Computed values

Crystal; Space group; System; Method; Remark; Result
HfZrC2; R-3m; Mo substituting for Zr, under +1% of biaxial strain in the (0001) plane ({111} on the underlying cubic axes), 1 in 8; r²SCAN; -; N(E) within ~0.4 eV of EF 0.189 states/eV per atom
Zr₃NbW₂N₆; Cm, No. 8; -; LAK; doubtful: it includes the strain energy of another functional's geometry; ΔEf -0.96 eV per atom
Ga₄AlPAs₄; Imm2, No. 44; -; GGA-PBEsol; doubtful; "mean high-frequency relative permittivity 12.45; long-wavelength index of refraction (isotropic average) 3.529"
TaAl₃; Cmmm, No. 65; Ta-site W (W_Ta), 1 of 9 replaced; SCAN; -; N(E) within ~0.4 eV of EF 0.456 states/eV per atom
In₃GaAl₂P₆; P3m1, No. 156; -; PBE0; -; "computed max. energy gap near EF 2.419 eV; computed occupied-unoccupied gap 2.419 eV"
Cd₂SeTe; R3m, No. 160; Te-site I (I_Te), -1.2% equibiaxial strain in (0001) ∥ cubic {111}, replacing 1 in every 7; PET-OMat-S (machine-learned potential); -; ΔE_sub 0.03 eV
TaNbO₅; Pm, No. 6; neutral Li in an interstitial position (Liᵢ), calculated in a cell of 28 atoms; GGA-PBE; -; largest displacement of a host atom 0.123 angstrom
W4Te5Se3; -; sheet; DFT-LDA; -; mixing energy relative to isostructural WTe₂ and WSe₂ sheets -1.312 meV per atom
PtNi₂CuAl₆; P3m1, No. 156; -; PET-OMat-S (machine-learned potential); -; "modulus of rigidity (Hill average) 74.53 GPa; modulus of elasticity (Hill average) 187.1 GPa; c11 219.1 GPa; c12 85.41 GPa; c13 66.15 GPa; c33 274.0 GPa"
monoclinic HfO₂(010) surface; -; 5.2 Å thick film; revPBE; -; ionization potential 3.64 eV
K₃P(0001) surface; P6₃/mmc, No. 194; 20.3 Å thick film; GGA-PBE; -; ionization potential 2.11 eV
Ta₃Nb₃C₅N; Pm, No. 6; -; r²SCAN; -; ΔEf -0.44 eV per atom